r²SCAN run on Ta4GaAlC2 in P-6m2, (11-20) surface, 6.2 Å film finished: calculated VBM–CBM gap = 0.0 eV
r²SCAN run on LiScTi2O6 in Pmc21 (remark: doubtful) finished: harmonic average of the effective mass of holes over crystal directions = 2.040 mₑ
SG4 run on Lu3TaO7 in C2221 finished: calculated max. energy gap near E_F = 3.409 eV, calculated gap between the highest occupied and lowest unoccupied levels = 3.409 eV
r²SCAN run on Mn6IrCo in P-6m2, substitutional zinc on the cobalt site, substituted fraction x = 1/6 finished: substitutional energy = -0.1 eV
r²SCAN run on Hf3Ti2C5(010) surface in Immm, 9.0 Å slab finished: average distance from each atom to its closest neighbor = 2.203 Å, film thickness (nucleus to nucleus) = 6.937 Å, shortest interatomic distance = 2.109 Å
MACE-MPA-0 (machine-learned potential) run on CaZn11 in I41/amd finished: enthalpy of formation = -0.2 eV/atom
r2SCAN+rVV10 run on Mn4AuC2As(11-20) surface in P-6m2, 7.4 Å slab finished: electron work function = 4.6 eV
r2SCAN+SOC run on Pt6Ga8Ge in R-3, (0001) surface, 10.5 Å film finished: electron work function = 4.3 eV
r²SCAN run on Ni2CuIn in I-4m2, neutral indium vacancy, 32-atom supercell finished: average displacement of first-nearest-neighbor atoms away from the defect site = -0.117 Å, maximum host-atom displacement = 0.221 Å
PBEsol+D3(BJ) run on SrSnO3 in P21/m, neutral oxygen vacancy (site 1 of 3), 30 atoms per supercell, pure elements as reference (remark: doubtful: it includes the strain energy of another functional's geometry) finished: E_form = 2.7 eV
DFT-LDA run on BiScO3 in R3c (remark: doubtful: it includes the strain energy of another functional's geometry) finished: enthalpy of formation = -2.6 eV/atom
AM05 run on TiNi2Cu in Pmmn, (100) surface, 6.3 Å film finished: density of states within about 0.2 eV of the Fermi energy = 0.417 states/eV per atom
BEEF-vdW run on La2Au3Zn6 in P31m, neutral zinc vacancy (8-fold site), 33-atom supercell finished: density of states within about 0.4 eV of the Fermi energy = 0.627 states/eV per atom
HISS+SOC run on LaIrAl3, (100) film, about 9 Å thick, with Ga for the outermost Al (remark: doubtful) finished: density of states within about 0.2 eV of the Fermi energy = 0.464 states/eV per atom
vdW-DF3-opt2 run on La2Ir4ZnGe3 in P-4m2, neutral nitrogen interstitial defect, 30 atoms per supercell, pure elements as reference (remark: doubtful: it includes the strain energy of another functional's geometry) finished: E_form = 0.6 eV
r2SCAN+rVV10 run on MnTiF6 in Fm-3m finished: volume per atom = 15 Å³ per atom